First-principles data

With harmonic transition-state theory on RPBE//rev-vdW-DF2, we obtain for the reaction Ru(C6H6)(tmm)* → Ru(CH2C(CH)CH2)(C6H6)* + H* on Ru(0001) precovered with 7.5 NH per nm² (1.59 nm² cell, tmm: trimethylenemethane) (remark: the layer has a lower arrangement that the search missed; any barrier to entering the layer is left out; may be too fast, as any rise to the separated fragments isn't counted) a log10 of the reaction probability per collision from the gas (300 °C, if the layer doesn't block it) of -19.7.
With harmonic transition-state theory on r²SCAN+rVV10//rev-vdW-DF2, we obtain for the dissociation of adsorbed CH3OH into adsorbed CH2OH and H on C6H6-precovered Mo(321) (1.2 C6H6 per nm²) (1.67 nm² cell) (remark: the same calculation in rev-vdW-DF2 missed its lab check on clean surfaces' barriers; any barrier to entering the layer is left out) a log10 of the reaction probability per collision from the gas (300 °C, if the layer doesn't block it) of -0.1.
Calculations on HCHO* → CH2* + O* on Rh(111) with 2.5 Me-amd per nm² (1.57 nm² cell, Me-amd: N,N'-dimethylacetamidinate) with harmonic transition-state theory on r²SCAN+rVV10//rev-vdW-DF2 (remark: the same calculation in rev-vdW-DF2 missed its lab check on clean surfaces' barriers; any barrier to entering the layer is left out; the slab's lower magnetic state isn't used) yield a log10 of the reaction probability per collision from the gas (300 °C, if the layer doesn't block it) of -1.7.
Calculations on the reaction Ir(EtCp)(CO)2* → Ir(CO)2* + (EtCp)* on Ir(111) precovered with 1.9 (EtCp) per nm² (1.61 nm² cell) with harmonic transition-state theory on optB88-vdW//rev-vdW-DF2 (remark: the same calculation in rev-vdW-DF2 missed its lab check on clean surfaces' barriers; the barrier may be too high, as the path starts above the reactants' lowest state; may be too fast, as any rise to the separated fragments isn't counted) yield a log10 of the reaction probability per collision from the gas (300 °C, if the layer doesn't block it) of 0.0.